{"formula": "trigonal Au2InLiB4C4", "sg": "P-3m1", "case": "1/1 SL", "xc": "r2SCAN+rVV10", "average DOS within approximately ±0.4 eV of the Fermi level [states/eV per atom]": 0.268}
{"formula": "tetragonal TaZrCP", "sg": "P4/mmm", "xc": "DFT (PBEsol)", "average DOS within approximately ±0.4 eV of the Fermi level [states/eV per atom]": 0.404}
{"formula": "hexagonal ordered Hf0.5Zr0.5N", "sg": "P-6m2", "xc": "DFT (PBE)", "average DOS within approximately ±0.4 eV of the Fermi level [states/eV per atom]": 0.258}
{"formula": "tetragonal ordered Mo0.5W0.5GeSi", "sg": "P4mm", "case": "2/2 SL", "xc": "DFT-LDA", "remark": "doubtful: the k-mesh, or the interpolation on it, may be too coarse", "average DOS within approximately ±0.4 eV of the Fermi level [states/eV per atom]": 0.199}
{"formula": "CsCl-type LiAg", "sg": "Pm-3m", "xc": "DFT (PBEsol)", "average DOS within approximately ±0.4 eV of the Fermi level [states/eV per atom]": 0.295, "G_VRH [GPa]": 14.28, "Hill Young's modulus E_H [GPa]": 39.06, "elastic stiffness constant C11 [GPa]": 52.89, "elastic stiffness constant C12 [GPa]": 47.20, "elastic stiffness constant C44 [GPa]": 35.14}
{"formula": "monoclinic VNbSc2Si4", "sg": "Pm", "case": "1/1 SL", "xc": "TPSS", "average DOS within approximately ±0.4 eV of the Fermi level [states/eV per atom]": 0.437}
{"formula": "trigonal ordered In0.5Ga0.5P0.5Sb0.5", "sg": "P3m1", "xc": "PW91", "average DOS within approximately ±0.4 eV of the Fermi level [states/eV per atom]": 0.178}
{"formula": "orthorhombic CoNiY", "sg": "Imma", "xc": "DFT (PBE)", "average DOS within approximately ±0.4 eV of the Fermi level [states/eV per atom]": 0.956, "spin polarisation of the electronic states near the Fermi level [%]": -36.60, "maximum site-projected spin moment [Bohr magnetons]": 0.901}
{"formula": "monoclinic AgAuNbTaSc2", "sg": "Cm", "case": "1/1 SL", "xc": "DFT (PBE)", "average DOS within approximately ±0.4 eV of the Fermi level [states/eV per atom]": 0.750}
{"formula": "CoFe", "sg": "P-6m2", "xc": "DFT (PBEsol)", "average DOS within approximately ±0.4 eV of the Fermi level [states/eV per atom]": 1.789}
{"formula": "monoclinic GaAlNP", "sg": "Pc", "case": "2/2 SL", "xc": "DFT (PBE)", "average DOS within approximately ±0.4 eV of the Fermi level [states/eV per atom]": 0.070}
{"formula": "hexagonal Hf3O", "sg": "P6_322", "xc": "revTPSS", "average DOS within approximately ±0.4 eV of the Fermi level [states/eV per atom]": 0.539}